Sn3SeTe2 [P-3m1]
functional: rev-vdW-DF2
ΔHf: -0.4 eV atom⁻¹

Cr2Ru [P-3m1]
functional: r²SCAN+rVV10
remark: doubtful
ΔHf: 0.1 eV atom⁻¹